Calculated properties

Formula & Space group & System & Functional & Remark & Result \\
\hline
vitreous Ta2O5 & - & one triplet O2 molecule, at one cell's bottleneck, in a ring of 6 Ta and 6 O atoms, centred 1.67 Å from the nearest atom of the undisturbed glass, closest contact O to O 2.32 Å, at the transition state & r²SCAN+rVV10 & a learned potential made the glass; bonds of the glass change; the search can miss sites where the gas takes an electron or reacts & harmonic wavenumber of the guest with the glass held still (highest mode) 1450 cm-1; harmonic wavenumber of the guest with the glass held still (2nd highest mode) 350 cm-1; harmonic wavenumber of the guest with the glass held still (3rd highest mode) 280 cm-1; harmonic wavenumber of the guest with the glass held still (4th highest mode) 260 cm-1; harmonic wavenumber of the guest with the glass held still (5th highest mode) 220 cm-1 \\
bare InAs(001)-β2(2×4) & - & reaction Si2H6(g) → SiH3* + SiH3* (dissociative adsorption) at the two atoms of one dimer (bare As and bare As), first-layer dimer, supercell area 2.96 nm² & rev-vdW-DF2//r²SCAN+rVV10 & r2SCAN+rVV10 missed its lab check on barriers & activation barrier (from the adsorbed state) 1.58 eV; transition-state energy (relative to the separated reactants) 1.23 eV; reverse barrier 1.05 eV; overall barrier (largest rise from any state to a later one) 1.58 eV \\
gaseous Ni(CH3N(CH3)NH)Cp & - & - & ωB97M-V//ωB97X-D3(BJ) & - & energy of the triplet relative to the singlet 19.5 kJ/mol \\
TS for the homogeneous vapor-phase exchange of ligands that converts GeH3CH3 and Al(CH3)3 into GeH2(CH3)2 and AlH(CH3)2 & - & on the singlet surface & ωB97X-D3(BJ) & - & Ge-H distance (breaking bond) 1.82 Å; Ge-H Mayer bond order (breaking bond) 0.38; Al-C distance (breaking bond) 2.09 Å; Al-C Mayer bond order (breaking bond) 0.67; Ge-C distance (forming bond) 2.37 Å; Ge-C Mayer bond order (forming bond) 0.46 \\
m-HfO2 & - & nearest-neighbor Ba_Hf–Ta_Hf pair, charge -1, atom: Ba with 7 O at 2.36 to 2.59 Å, part of the defect & r²SCAN ΔSCF & such values missed their lab check, which had only other elements & core-level Ba 3d binding-energy shift (relative to Ba on Hf's site at charge -2) 0.27 eV; initial-state part of the Ba 3d shift (relative to Ba on Hf's site at charge -2) 0.27 eV; final-state (screening) part of the Ba 3d shift (relative to Ba on Hf's site at charge -2) 0.00 eV \\
amorphous indium zinc oxide (In:Zn = 2:1 in atomic ratio) with interstitial fluorine & - & site where it relaxes to a fluoride ion in the -1 charge state, d(F–Zn) = 2.07 Å, d(F–In) = 2.18, 2.47 Å, E_F = E_C, μ_F = ½E(F2) & r2SCAN & a learned potential made the glass; not checked against measurements; one site in one model & formation energy (charge -1) -2.87 eV \\
single C-for-N substitution at an inner site of unsupported monolayer WSi2N4 & - & - & HSE06 & a shallow level, mostly set by the cell's size; depends on the cell's size; such values missed their lab check & transition level above valence band (0/-1) 0.50 eV; transition level below conduction band (0/-1) 2.13 eV; transition level relative to the vacuum level (0/-1) -4.98 eV \\
Si2CN4 & Aea2 & Cr_Si defect & DD-RSH-CAM & less sure for a partly filled d or f shell; this method missed its lab check & transition level above valence band (+1/0) 0.86 eV; transition level below conduction band (+1/0) 6.59 eV; transition level above valence band (0/-1) 2.64 eV; transition level below conduction band (0/-1) 4.81 eV \\
GaN & - & Re_Ga defect, charge +2, spin 1, about C3v symmetry, nucleus: Ga with 4 N at 1.92 to 2.02 Å, 3.25 Å from the atom with the most spin, mean of 6 alike & r²SCAN on HSE06 geometries & the isotropic part lacks core polarization; in a test radical the isotropic part was over 25% off the all-electron value & isotropic ⁶⁹Ga hyperfine coupling a 44.8 MHz; axial ⁶⁹Ga hyperfine coupling b (A∥ = a + 2b) 3.48 MHz \\
tetragonal MgF2 & - & Pt_i defect, Δμ_i = 0 for all elements, relative to the elemental phases & rev-vdW-DF2 with HSE06 band edges & a lower state may be missing; not checked against measurements & formation energy with Fermi level in mid gap 7.35 eV; most stable charge with Fermi level in mid gap 1 e \\
amorphous In-Ga-Zn oxide (In:Ga:Zn = 2:1:2) & - & Zn atom (bonded to 4 O; 2.32 Å from the defect) at an O vacancy (charge 0; the missing O was bonded to 1 In and 3 Zn; nearest metals Zn at 1.5 Å, In at 1.9 Å, Zn at 2.3 Å, Zn at 2.5 Å and Zn at 3.7 Å) & r2SCAN & not checked against measurements; a learned potential made the glass; with the core hole its sign may differ & initial-state Zn 1s binding-energy shift (relative to its element's mean in the defect-free film) 0.44 eV; initial-state Zn 1s binding-energy shift (relative to the same atom without the defect) -0.08 eV \\
polar orthorhombic (Pca21) HfO2 with Y on 6.25% of the cation sites and compensating vacancies on 1.56% of the O sites & - & biaxially strained (-2%) (111) film, single Hf30Y2O63 SQS, coherent polarization reversal by exchange of the polar and nonpolar spacer layers & LDA & not checked against measurements & switching barrier 54.3 meV per formula unit; energy of the reversed state relative to the start, with the dopants left in place 19.8 meV per formula unit; spontaneous polarization (half the charge switched along c) 55.6 μC/cm² \\
the gas-phase ion-pair formation e⁻ + La(NEtMe)2(OH) → La(NEtMe)(OH)⁺ + NEtMe⁻ + e⁻ & - & - & PBE0-D3(BJ)//ωB97X-D3(BJ) & not checked against measurements & thermochemical threshold energy at 0 K 7.39 eV \\
hexagonal La2O3 & P-3m1 & Al on La's site, with the pure elements as reservoirs & rev-vdW-DF2 with HSE06 band edges & not checked against measurements & formation energy with Fermi level in mid gap 1.99 eV; most stable charge with Fermi level in mid gap 0.00 e \\
Ta4N5 & I4/m & V_Ta–C complex, 1 N adjacent to C, host N shifted off the ideal sites, including the cost of creating the vacancy, reference states: diamond for C, pure Ta for the removed atom & RPBE on rescaled r²SCAN geometries & not checked against measurements; a site further from the vacancy may bind it more & solution energy (without zero-point energy) 4.76 eV \\
reaction Cu(iPr-amd)* → Cu* + iPr-amd* on Al-terminated θ-CuAl2(001) precovered with 16.4 H per nm² & - & 1.83 nm² cell, iPr-amd: N,N'-diisopropylacetamidinate & harmonic transition-state theory on RPBE//rev-vdW-DF2 & the surface itself rearranges; the layer rearranges into a higher form than its reference, and a lower one may exist; may include a further rebuilding of the surface; the barrier may be far too high, as the top wasn't joined to the reactant; no saddle, as the path falls straight to the products; may be too fast, as any rise to the separated fragments isn't counted & log10 of the forward rate constant in s⁻¹ (200 °C) -8.7; log10 of the forward rate constant in s⁻¹ (300 °C) -5.1; log10 of the forward rate constant in s⁻¹ (400 °C) -2.6 \\